Computed values

Crystal & Space group & System & experimental value & Method & Remark & Result \\
\hline
otherwise H-covered Si(110) & - & reaction Si3H8(g) → SiH(SiH3)2* + H* (dissociative adsorption) at two bonded surface atoms (bare Si and bare Si), 1.25 nm² cell & - & transition-state theory on rev-vdW-DF2//r2SCAN+rVV10 & r2SCAN+rVV10 missed its lab check on barriers & log10 of the reaction rate per free site in s⁻¹ from the gas at 1 Torr and 400 °C 1.6; log10 of the reaction rate per free site in s⁻¹ from the gas at 1 Torr and 600 °C 1.4; log10 of the reaction rate per free site in s⁻¹ from the gas at 1 Torr and 800 °C 1.3; log10 of the reaction rate per free site in s⁻¹ from the gas at 1 Torr and 1000 °C 1.3; log10 k_ads→TS (k in s⁻¹) at 400 °C 9.8; log10 k_ads→TS (k in s⁻¹) at 600 °C 10.4 \\
alpha-quartz SiO2 & P3221 & Mg on Si's site next to a vacancy of O, in its lowest form at each charge & - & DFT-r2SCAN & the supercell may bias an open shell's anisotropy; not checked against measurements & P_min (q = -1, E_F at VBM), lowest principal value of the elastic dipole tensor P_ij (P > 0 for expansion) -0.5 eV; median eigenvalue of P_ij for q = -1 and E_F = E_v (positive = lattice expansion) 3.2 eV; largest elastic dipole eigenvalue at charge -1, Fermi energy at the valence-band maximum (positive if the lattice expands) 8.2 eV \\
a shorted capacitor of polar (Pca21) Hf0.5Zr0.5O2 (001) between Mo(110) electrodes & - & 8 cation planes thick, ordered alloy, bcc Mo strained to fit the film, abrupt single-domain model, polarization counted from cubic fluorite, with 1/2 N added for each outermost cation at its top interface, polarized toward the top interface & - & TASK on r2SCAN+rVV10 geometries & not checked against measurements & Φ_n(top interface) − Φ_n(stoichiometric top interface) 0.19 eV \\
clean (110) facet of Mo & - & reaction C4H7O* + H2 → butanal + H* at a full inhibitor layer of butanal (bound by butanal → C4H7O* + ½ H2; 5.9 per nm²), 1.54 nm² cell & - & optB88-vdW//r2SCAN+rVV10 & r2SCAN+rVV10 missed its lab check on layers' densities and losses; a lower path may exist; the reference surface relaxed to a lower form; the saddle may be that of another motion & transition-state level, with the zero of energy at the separated reactants 0.77 eV; largest step barrier relative to a minimum on the path 0.82 eV \\
one added water molecule (whole or as two hydroxyls) in amorphous In-Zn oxide (In:Zn = 5:1) & - & at a site beside a void where it rests at charge 0 as two hydroxyls, with O bonded to In at 2.23 Å, In at 2.32 Å, In at 2.50 Å, and O bonded to In at 2.14 Å, In at 2.31 Å, In at 2.41 Å, Fermi level at the conduction band minimum, against water vapour & - & DFT-r2SCAN & a learned potential made the glass; not checked against measurements, and a related check on crystals missed; without dispersion; one site in one model & E^f (q = 0) -1.04 eV \\
Pd (palladium) & Fm-3m, No. 225 & C bound to a monovacancy, C next to 5 Pd, including the vacancy's formation, C taken from diamond & - & PBEsol on rescaled r2SCAN geometries & not checked against measurements; run without spin, though r2SCAN would give the crystal moments; a site further from the vacancy may bind it more & E_sol (no ZPE) 1.78 eV \\
gas-phase dissociation GeH2MeCl⁻ → GeHMeCl⁻ + H & - & - & - & ωB97M-V//ωB97X-D3(BJ) & not checked against measurements; the ion is at best metastable; a dipole-bound anion wouldn't show in this basis & 0 K dissociation energy 1.32 eV \\
GaAs (gallium(III) arsenide) & - & vacancy on the Ga sublattice (VGa), charge -2, spin 1/2, about C3v symmetry, nucleus: Ga with 4 As at 2.45 to 2.46 Å, 6.21 Å from the atom with the most spin, mean of 3 alike & - & r2SCAN on HSE06 geometries & sensitive to the k-mesh & atomic spin population (Voronoi partitioning) 0.008 electrons \\
clean (111) facet of Cu & - & reaction [C5H9O2]* + Hf(NMe2)4 → NMe2* + [C5H9O2]Hf(NMe2)3* (Hf(NMe2)4 = tetrakis(dimethylamido)hafnium) at a full inhibitor layer of pivalic acid (bound by tBuCOOH → C5H9O2* + ½ H2; 3.4 per nm²), 1.48 nm² cell & - & optB88-vdW//r2SCAN+rVV10 & not checked against measurements; from a constrained structure, not a true saddle & transition-state level, with the zero of energy at the separated reactants 1.42 eV; E_a from the adsorbed state 2.22 eV \\
gaseous VEtCl3 & - & name: trichloro(ethyl)vanadium & - & r2SCAN-D4//ωB97X-D3(BJ) & not checked against measurements & vertical IE 8.27 eV; adiabatic ionization energy 8.13 eV; VEA 2.42 eV; electron affinity (adiabatic) 2.89 eV; vertical detachment energy (VDE) of the anion 3.25 eV \\
initially bare wurtzite ZnO(10-10), after adsorbing 17.9 H per nm² & - & reaction 1/2 H2(g) → H(surface), 1.34 nm² cell & - & HSE06//r2SCAN+rVV10 & not checked against measurements; a rebuilt layer, which a real surface needn't reach & mean reaction energy between zero coverage and this coverage -0.19 eV; average ΔE of reaction over the coverage range from 11.9 per nm² to the present coverage -0.02 eV \\
CoSi (cobalt monosilicide) & P213, No. 198 & (110) slab, outer planes as cut: Co/CoSi/Si/Si at depths of 0.0/0.7/1.2/1.6 Å & CoSi (P213): work function = 4.87 eV (polycrystal) & RPBE//rev-vdW-DF2 & not checked against measurements & vacuum work function 4.34 eV \\
monoclinic HfO2 & P21/c & Ru on Hf's site, charge 0, spin 1, about C1 symmetry, nucleus: Ru with 6 O at 1.92 to 2.19 Å, part of the defect and with the most spin & - & PBEsol on HSE06 geometries & transition-metal guests' couplings missed their lab check; the orbital term is left out, and may be large & A_iso(¹⁰¹Ru) 45.7 MHz; ¹⁰¹Ru anisotropic hyperfine constant b (A∥ = a + 2b) 18.3 MHz \\
transition state of the gas-phase ligand exchange Cu(dmap)2 + Si2H6 → CuH(dmap) + CH3N(CH3)CH2CH(CH3)OSiH2SiH3 & - & doublet path; dmap: 1-dimethylamino-2-propoxide & - & ωB97X-D3(BJ) & - & r(Si–O) for the bond being formed 1.84 angstrom; Mayer bond order (MBO) of the Si–O bond being formed 0.60 \\
Si2N2O (disilicon dinitride oxide) & - & O primary knock-on atom (PKA), sinoite structure, axes c < b < a, bonded to 2 Si, 200-atom cell at 0 K, kicked along [-0.25 0.08 -1], 75° from pointing at a bonded neighbour, on a line that passes 0.5 Å from the Si atom 4.8 Å ahead, one trajectory after a recoil of 10.9 eV & - & r2SCAN molecular dynamics & - & final number of nitrogen vacancies (V_N) 0.00; final number of oxygen vacancies (V_O) 1; final number of silicon vacancies (V_Si) 0.00; final count of defect atoms (interstitials + shifted atoms + antisites) 1; number of atoms relocated to another lattice site of their own species 0.00; final displacement of the primary knock-on atom 2.2 angstrom \\
Ru (ruthenium metal) & P63/mmc, No. 194 & close-packed step edges (alternating A/B) on the (0001) face, unreconstructed, one layer high, from the vicinal (01-19) surface with terraces 10.5 Å wide, mean of two alternating steps, mean over the Ru atoms with 9 neighbours within 3.15 Å & - & DFT-PBEsol & - & outward displacement from the bulk position normal to the vicinal surface -0.07 angstrom; average change from bulk in the lengths of bonds to neighboring atoms -1.2 %; mean energy of the filled d states (E_F set to zero) -2.80 eV \\
gas-phase dissociative electron attachment e⁻ + IrCp(CO)(CNMe) → Ir(CO)(CNMe)⁻ + Cp & - & CNMe: methyl isocyanide & - & ωB97M-V//ωB97X-D3(BJ) & not checked against measurements; far from the other functionals & 0 K thermochemical threshold energy 2.71 eV \\
Cu in place of one Zr atom 4.3 Å below the Si-terminated ZrSi2(021) surface & - & axes c < a < b, Cu relaxes off the site & - & r2SCAN+rVV10 on rescaled rev-vdW-DF2 geometries & the same calculation in rev-vdW-DF2 missed its lab check on pure metals & substitutional energy of Cu at the Zr site (μ_Cu and μ_Zr from the pure solids) 4.46 eV; energy of segregation from the corresponding site 4.6 Å deep to this site (negative if favorable) 0.29 eV \\
gas-phase dissociative electron attachment e⁻ + WCl5(NHMe) → WCl4(NHMe)⁻ + Cl & - & - & - & B2GP-PLYP-D3(BJ)//ωB97X-D3(BJ) & not checked against measurements & 0 K thermochemical threshold energy -0.53 eV \\
gas-phase reaction Hf(NHMe)(OMe)3 → HfH(OMe)3 + HN=CH2 & - & - & - & r2SCAN-D4//PBE0-D3(BJ) & not checked against measurements & enthalpy of reaction at 298 K 202.7 kJ mol⁻¹ \\
slab model of the orthorhombic Pca21 Hf0.5Zr0.5O2 (111) surface (free-standing, 3 cation layers) & - & polar axis c, Hf and Zr in alternate planes, with 4 × (O replaced by 2 F) on each face per 45 Å² cell & - & HSE06 on r2SCAN+rVV10 geometries & not checked against measurements & bulk energy of the parent phase with respect to monoclinic P21/c bulk 66.5 meV per cation \\
tetragonal strontium titanium oxide & - & substitutional Cu impurity at the Ti site (CuTi), charge -1, spin 1, about C1 symmetry, nucleus: Cu with 6 O at 1.97 to 2.00 Å, part of the defect and with the most spin & - & PBEsol on HSE06 geometries & some of the distortion may be the host's own & atomic spin population (Voronoi partitioning) 0.916 electrons \\
In-Ga-Zn oxide (amorphous, 2:2:1 metal atomic ratio) & - & Ga atom (bonded to 4 O; 3.11 Å from the defect) at interstitial H (charge -1; as a hydroxyl; nearest metals In at 2.6 Å, In at 2.8 Å, In at 2.9 Å, Ga at 3.0 Å and In at 3.1 Å) & - & LAK on r2SCAN geometries & such values missed their lab check; a learned potential made the glass; the structure isn't a minimum in HSE06; metals trap two of the electrons, and in HSE06 such forms are almost never as stable as charge +1; includes a lasting rearrangement of the glass & ⁷¹Ga NMR quadrupolar coupling parameter C_Q 12.6 MHz \\
polar orthorhombic (Pca21) Hf0.5Zr0.5O2 with Be on 3.12% of the cation sites and compensating vacancies on 1.56% of the O sites & - & (001) film at +2% biaxial strain, one quasi-random Zr16Hf15BeO63 cell & - & DFT (LDA) & not checked against measurements & average clamped static dielectric constant 24.4; film k value (static, out-of-plane, fixed strain) 24.8; mean electronic dielectric constant 5.23; clamped static relative permittivity along a (long axis) 20.9; static dielectric tensor component ε_22 at constant strain 27.5; static dielectric constant parallel to the polarization axis c at constant strain 24.8 \\